Compound & Symmetry & Method & Result \\
\hline
Mn$_{3}$V$_{2}$O$_{8}$ & C2/m & r2SCAN+U & ρ 4.66 g/cm³ \\
CaMgRh2B2 & P-3m1 & r2SCAN & ρ 5.27 g/cm³; energy above the lowest-energy combination of other phases 200 meV/atom; E$_{coh}$ per atom 4.91 eV/atom; N(E$_{F}$) 0.49 per eV per atom \\